Calculated properties

crystal & symmetry & case & method & remark & result \\
\hline
hafnium trisulfide & #11 & (001)-plane biaxial strain: +1.5% & PBE+D3(BJ) & doubtful & hole effective mass (harmonic mean over directions) 0.829 m_e \\
ordered CeTe$_{0.5}$S$_{0.5}$ & #123 & under biaxial strain of +1% in the (100) plane, other dimensions fixed & DFT (PBEsol) & - & mean magnitude of the group velocity on the Fermi surface 0.965 10⁵ m/s; maximum local spin moment 0.736 Bohr magnetons; total energy per atom referenced to zero strain 2.793 meV/atom; mean in-plane normal stress in the tension-positive convention 1.561 GPa \\